Simulation summary

Calculations on trigonal MgHg2S3 (P3m1) with DFT-LDA yield an atomic volume of 24 A^3/atom. Calculations on rhombohedral AgLi5AlSn (R3m) with PET-OMat-S (machine-learned potential) yield an elastic constant C44 of 19.68 GPa.